A neutral missing Ac atom (VAc) in MgAc2O4 (space group I4/mmm, tetragonal) (35-atom cell) was studied in MS-PBEl, where its theoretical largest spacing between adjacent energy levels near the Fermi level equals 3.526 eV and its theoretical HOMO-LUMO gap equals 0.000 eV.
Within DFT (LDA), YCu4 (space group I4/mmm) (remark: doubtful: it includes the strain energy of another functional's geometry) is found to have a formation energy of -0.11 eV per atom.
Na4H4Cl5F3 (space group Cm) was studied in DFT-PBEsol, where its theoretical energy gap equals 4.89 eV.
Within PBEsol+DMFT, Rb2MnBr4 (space group I4/mmm, tetragonal) is found to have a largest long-lived d-shell local moment in the paramagnetic state of 4.853 Bohr magnetons and a largest instantaneous d-shell magnetic moment of 4.867 Bohr magnetons.
Within DFT-PBEsol, the (001) ZrCoGe surface (space group P4/nmm, tetragonal) (6.4 Å film) is found to have an electronic DOS in a window of about ±0.2 eV centered on the Fermi energy of 0.607 states/eV per atom, a spin polarization near EF of -21.77 % and a maximum local spin moment of 0.722 Bohr magnetons.
the (100) SrCaGe surface (space group P4/nmm, tetragonal) (22.0 Å film) was studied in LAK (remark: doubtful: it includes the strain energy of another functional's geometry), where its surface energy equals 0.68 J/m².
Within DFT-HSE06, a Na-on-Li substitution (NaLi) in LiMnO4 (space group Cmcm, orthorhombic) (1 in 8) is found to have a theoretical largest spacing between adjacent energy levels near the Fermi level of 2.904 eV and a theoretical HOMO-LUMO gap of 2.904 eV.
A freestanding sheet of AlPS4 (space group C2/m, monoclinic) (3 layers) was studied in r²SCAN+D3(BJ), where its harmonic average of the effective mass of holes over crystal directions equals 1.009 m_0.
the (11-20) CuO2Br surface (space group R-3m, rhombohedral) (6.3 Å film) was studied in DFT (LDA), where its work function equals 6.06 eV.
Within GAM, an Ag-on-Au substitution (AgAu) (site 1 of 3) in Ca3Au4 (space group R-3, rhombohedral) (1 in 16) (remark: doubtful: it includes the strain energy of another functional's geometry) is found to have a substitution energy of 0.86 eV.
Within DFT-HSE06, Fe5Ag3PtNi (space group Pmm2) is found to have a theoretical energy gap of 0.00 eV.
Mo3Ni2N (space group P4_132, cubic) was studied in HISS (remark: doubtful: the average over energy may be far from the value at the Fermi level itself, and can even change the other way), where its electronic DOS in a window of about ±0.4 eV centered on the Fermi energy equals 0.387 states/eV per atom.
Within optB86b-vdW, a neutral missing Ru atom (VRu) (next to 8 Al) in TiRu3Al2 (space group P4/mmm, tetragonal) (24-atom cell) (remark: doubtful) is found to have an electronic DOS in a window of about ±0.4 eV centered on the Fermi energy of 0.588 states/eV per atom.
Within optB88-vdW, the (11-20) PdAg surface (space group P-6m2, hexagonal) (4.2 Å film) (remark: doubtful: it includes the strain energy of another functional's geometry) is found to have a surface energy of 1.47 J/m².
Within DFT-PBEsol, ordered CsRhSe0.5S1.5 (space group Cm, monoclinic) is found to have a theoretical energy gap of 0.89 eV.
Within DFT-PBEsol, InGa2NAs2 (space group Imm2) is found to have a compression modulus of 84 GPa.